{"formula": "chalcopyrite AgGaS2", "sg": "I-42d", "case": "Ru substituting for Ga, 1 in 10", "xc": "DFT-LDA", "net spin magnetisation per cell [Bohr magnetons]": 1, "maximum atom-resolved spin moment [Bohr magnetons]": 0.596}
{"formula": "tilasite (AsCaFMgO4)", "case": "Na_Ca, on 1 of 4 sublattice sites", "xc": "r2SCAN meta-GGA", "net spin magnetisation per cell [Bohr magnetons]": 1, "maximum atom-resolved spin moment [Bohr magnetons]": 0.345}
{"formula": "TiTaO4", "sg": "P21/c", "case": "neutral Ta-on-Ti antisite, 36-atom cell", "xc": "HSE06 hybrid DFT", "net spin magnetisation per cell [Bohr magnetons]": 6.976}
{"formula": "InIrMg2O6", "sg": "R3", "case": "Ni_Ir, on 1 of 4 sublattice sites", "xc": "DFT (PBEsol)", "remark": "not the ground state", "net spin magnetisation per cell [Bohr magnetons]": 7, "maximum atom-resolved spin moment [Bohr magnetons]": 1.013}
{"formula": "ScAlN2", "sg": "Pm", "case": "neutral N vacancy (site 1 of 8), 32-atom cell", "xc": "r2SCAN+D3(BJ)", "remark": "doubtful", "net spin magnetisation per cell [Bohr magnetons]": 0.125, "maximum atom-resolved spin moment [Bohr magnetons]": 0.017}
{"formula": "BaFeTeO6", "sg": "P312", "case": "neutral O vacancy, 27-atom cell", "xc": "r2SCAN meta-GGA", "remark": "doubtful", "net spin magnetisation per cell [Bohr magnetons]": 14, "maximum atom-resolved spin moment [Bohr magnetons]": 4.010}
{"formula": "rutile vanadium(IV) oxide", "sg": "P4_2/mnm", "case": "Se_O, 25% Se doping", "xc": "HISS", "net spin magnetisation per cell [Bohr magnetons]": 2.286, "maximum atom-resolved spin moment [Bohr magnetons]": 1.233}
{"formula": "ClI2Rh", "case": "Te_I in a sheet, on 1 of 16 sublattice sites", "xc": "DFT (PBEsol)", "net spin magnetisation per cell [Bohr magnetons]": 1, "maximum atom-resolved spin moment [Bohr magnetons]": 0.326}
{"formula": "L12 trinickel aluminide", "case": "Sb_Al, on 1 of 8 sublattice sites", "xc": "DFT (PBEsol)", "remark": "doubtful", "net spin magnetisation per cell [Bohr magnetons]": 4.086}
{"formula": "Br6GaRb", "sg": "P1", "case": "S_Br (site 3 of 6), on 1 of 18 sublattice sites", "xc": "r2SCAN meta-GGA", "net spin magnetisation per cell [Bohr magnetons]": 1, "maximum atom-resolved spin moment [Bohr magnetons]": 0.482}
{"formula": "rock-salt calcia", "sg": "Fm-3m", "case": "Au_Ca, on 1 of 16 sublattice sites", "xc": "mBJ", "net spin magnetisation per cell [Bohr magnetons]": 1, "maximum atom-resolved spin moment [Bohr magnetons]": 0.417}
{"formula": "AlB2-type manganese diboride", "case": "Al_Mn, on 1 of 8 sublattice sites", "xc": "r2SCAN meta-GGA", "remark": "not the ground state; doubtful", "net spin magnetisation per cell [Bohr magnetons]": 20.61}
{"formula": "orthorhombic yttrium monoaluminate", "case": "Cd_Y, on 1 of 8 sublattice sites", "xc": "DFT (PBEsol)", "remark": "doubtful: the moment doesn't fit the electron count, so bands are partly filled on this k-mesh", "net spin magnetisation per cell [Bohr magnetons]": 0.873, "maximum atom-resolved spin moment [Bohr magnetons]": 0.091}
{"formula": "wolframite nickel(II) tungstate", "case": "Ru_Ni, on 1 of 4 sublattice sites", "xc": "r2SCAN meta-GGA", "remark": "not the ground state", "net spin magnetisation per cell [Bohr magnetons]": 6, "maximum atom-resolved spin moment [Bohr magnetons]": 1.665}
{"formula": "FeO8RbS2", "sg": "P-3", "case": "neutral Fe_i, calculated in a cell of 36 atoms", "xc": "DFT (PBEsol)", "remark": "not the ground state", "net spin magnetisation per cell [Bohr magnetons]": 17, "maximum atom-resolved spin moment [Bohr magnetons]": 3.633}
{"formula": "wurtzite-derived Mg2N3P", "case": "Ti_Mg, on 1 of 12 sublattice sites", "xc": "r2SCAN meta-GGA", "net spin magnetisation per cell [Bohr magnetons]": 2, "maximum atom-resolved spin moment [Bohr magnetons]": 1.320}